Computed values

4H-SiC(0001), with one H on each top Si atom, Xe atom (no bond to the surface) of reacted XeF2 (split into Xe (with no bond to the surface), HF (with H from the slab, with no bond to the surface) and F (on Si)), coverage 1.02 per nm² by r²SCAN ΔSCF on r²SCAN+rVV10 geometries (remark: its lab check passed, but had no case like this; other products may be lower) => Xe 3d5/2 binding energy (referenced to the vacuum level of the adsorbate-free surface, calibrated to one measured line) 675.15 eV
bare CoSi2(111), ending in a Si-Co-Si trilayer, Xe atom (no bond to the surface) of reacted XeF2 (split into Xe (with no bond to the surface) and 2 × F (on Si)), coverage 0.91 per nm² by RPBE ΔSCF on r²SCAN+rVV10 geometries (remark: its lab check passed, but had no case like this; other products may be lower) => Xe 3d5/2 XPS peak position on a Fermi-referenced binding-energy scale calibrated with one measured line 669.82 eV
H-terminated Si0.5Ge0.5(100)-(2×1) (one H per dimer atom), Xe atom (no bond to the surface) of reacted XeF2 (split into Xe (with no bond to the surface), F (on Si) and F (on Ge)), 0.82 nm⁻² coverage by PBEsol ΔSCF on r²SCAN+rVV10 geometries (remark: its lab check passed, but had no case like this; one random arrangement of the alloy; other products may be lower) => Xe 3d5/2 binding energy (referenced to the vacuum level of the adsorbate-free surface, calibrated to one measured line) 675.03 eV